diamond cubic Si in #227, holes; r2SCAN + SOC (remark: The undoped crystal's own electrons and holes change the coefficient by 10 μV/K or more up to 10¹⁹ per cm³ at 900 K, and the second set's often at heavier doping and lower temperature too. Those values hang on the gap, and on giving electrons and holes the same relaxation time. r2SCAN usually makes a gap too narrow. HSE06 gives these bands a gap of 1.13 eV); Seebeck coefficient at 900 K and a carrier concentration of 1e+18 cm⁻³ 179 μV K⁻¹; Seebeck coefficient at 900 K and a carrier concentration of 1e+19 cm⁻³ 435 μV K⁻¹; Seebeck coefficient at 900 K and a carrier concentration of 1e+20 cm⁻³ 262 μV K⁻¹; Seebeck coefficient at 900 K and a carrier concentration of 1e+21 cm⁻³ 98 μV K⁻¹
AgCNH2S2 in #122, electrons; r2SCAN + SOC; Seebeck coefficient at 900 K and a carrier concentration of 1e+18 cm⁻³ -656 μV K⁻¹; Seebeck coefficient at 900 K and a carrier concentration of 1e+19 cm⁻³ -458 μV K⁻¹; Seebeck coefficient at 900 K and a carrier concentration of 1e+20 cm⁻³ -263 μV K⁻¹; Seebeck coefficient at 900 K and a carrier concentration of 1e+21 cm⁻³ -84 μV K⁻¹